Simulation summary

- cubic Co-Al compound Co7Al in No. 225, +1.5% biaxial strain in the (001) plane: r2SCAN density of states within about 0.2 eV of the Fermi energy 0.628 states/eV per atom, degree of spin polarisation around E_F -56.63 %, maximum spin magnetic moment on a single atom 1.902 μB
- orthorhombic Co-In-Ag-Au compound Co2InAg3Au4 in No. 38: r2SCAN (remark: not the ground state) density of states within about 0.2 eV of the Fermi energy 0.367 states/eV per atom, degree of spin polarisation around E_F -20.15 %, maximum spin magnetic moment on a single atom 2.145 μB
- tetragonal Mn-Pt-In compound Mn2PtIn3 in No. 123, on the lattice of Mn2NiIn3: PBEsol density of states within about 0.2 eV of the Fermi energy 0.594 states/eV per atom, degree of spin polarisation around E_F 6.07 %, maximum spin magnetic moment on a single atom 2.789 μB
- tetragonal Nb-Sn compound Nb2Sn in No. 139: HSE06 density of states within about 0.2 eV of the Fermi energy 0.310 states/eV per atom, average Fermi velocity 6.110 10⁵ m/s